Computed values

We ran rev-vdW-DF2 on *CH3Cl → *CH3 + *Cl on the Al/Ni-terminated NiAl(110) facet (remark: this method missed its lab check) and found that its activation barrier from the adsorbed reactant is 0.85 eV and its energy of the transition state relative to the gas-phase reactant is 0.52 eV.
When the reaction CpH* → (Cp)* + H* on N-terminated ε-TaN(10-11) is calculated with r2SCAN+rVV10//rev-vdW-DF2 (remark: the same calculation in rev-vdW-DF2 missed its lab check), the activation barrier from the adsorbed reactant is 1.38 eV and the energy of the transition state relative to the gas-phase reactant is -1.68 eV.
When the reaction HCN* → CH* + N* on Al-terminated γ-TiAl(110) is calculated with rev-vdW-DF2 (remark: this method missed its lab check), the activation barrier from the adsorbed reactant is 0.60 eV and the energy of the transition state relative to the gas-phase reactant is -1.94 eV.
When AlHF(ads) → AlH(ads) + F(ads) on Al-terminated Al3Ta(110) is calculated with optB88-vdW//rev-vdW-DF2 (remark: the same calculation in rev-vdW-DF2 missed its lab check; the top lies below the separated reactants or products), the activation barrier from the adsorbed reactant is 0.60 eV.
We ran rev-vdW-DF2 on Ir(CO)(a) → Ir(a) + CO(a) on the (111) face of iridium (remark: this method missed its lab check) and found that its activation barrier from the adsorbed reactant is 0.48 eV.
We ran optB88-vdW//rev-vdW-DF2 on the splitting of Nb(CH3O)2* into Nb(CH3O)* and CH3O* on the NbSi2(10-12) surface with silicon as the outermost layer (remark: the same calculation in rev-vdW-DF2 missed its lab check; the saddle has no imaginary mode on a rigid slab) and found that its activation barrier from the adsorbed reactant is 0.11 eV.
When SiHBr3(ads) → SiHBr2(ads) + Br(ads) on Si-terminated TaSi2(10-12) is calculated with rev-vdW-DF2 (remark: this method missed its lab check; a lower path, on which other bonds change too, may exist), the activation barrier from the adsorbed reactant is 0.33 eV and the energy of the transition state relative to the gas-phase reactant is -0.17 eV.
When B2* → 2 B* on Co/Si-terminated CoSi(100) is calculated with rev-vdW-DF2 (remark: this method missed its lab check; the surface itself rearranges; the saddle has no imaginary mode on a rigid slab; a lower path, on which other bonds change too, may exist; the barrier may be far too high, as the path may not begin at the reactant's lowest pose), the activation barrier from the adsorbed reactant is 2.06 eV.
We ran optB88-vdW//rev-vdW-DF2 on the reaction CCOH* → CCO* + H* on Ru(0001) (remark: the same calculation in rev-vdW-DF2 missed its lab check) and found that its activation barrier from the adsorbed reactant is 1.05 eV.
When SiH2Cl* → SiH2* + Cl* on the Si-terminated C54-TiSi2(111) surface is calculated with optB88-vdW//rev-vdW-DF2 (remark: the same calculation in rev-vdW-DF2 missed its lab check), the activation barrier from the adsorbed reactant is 0.15 eV.
When the dissociation step SiF2CH3(a) → CH3(a) + SiF2(a) on the Si-terminated (10-11) slab of hexagonal MoSi2 is calculated with optB88-vdW//rev-vdW-DF2 (remark: the same calculation in rev-vdW-DF2 missed its lab check), the activation barrier from the adsorbed reactant is 0.58 eV.
When the reaction Me-amd* → CH3NC(CH2)NCH3* + H* on Si-terminated MnP-type RhSi(011) (axes b < a < c) (Me-amd: N,N'-dimethylacetamidinate) is calculated with r2SCAN+rVV10//rev-vdW-DF2 (remark: the same calculation in rev-vdW-DF2 missed its lab check), the activation barrier from the adsorbed reactant is 1.25 eV.
We ran r2SCAN+rVV10//rev-vdW-DF2 on CH3OH(ads) → CH2OH(ads) + H(ads) on Si-terminated Mo5Si3(110) (remark: the same calculation in rev-vdW-DF2 missed its lab check) and found that its activation barrier from the adsorbed reactant is 1.03 eV and its energy of the transition state relative to the gas-phase reactant is 0.26 eV.
When *SiH2Cl → *SiH2 + *Cl over Ni(111) is calculated with rev-vdW-DF2 (remark: this method missed its lab check), the activation barrier from the adsorbed reactant is 0.26 eV.
We ran optB88-vdW//rev-vdW-DF2 on the reaction AlH2(Cp)* → AlH2* + (Cp)* on Al-terminated Al3Ti(110) (remark: the same calculation in rev-vdW-DF2 missed its lab check; the saddle is mainly another motion than the bond's breaking) and found that its activation barrier from the adsorbed reactant is 0.76 eV and its energy of the transition state relative to the gas-phase reactant is -1.43 eV.
When the reaction Ru(cyclo[CH2CHCHCHCHCH])(C6H6)* → Ru(C6H6)* + cyclo[CH2CHCHCHCHCH]* on Ru/Si-terminated CsCl-type RuSi(110) is calculated with RPBE//rev-vdW-DF2, the activation barrier from the adsorbed reactant is 0.73 eV.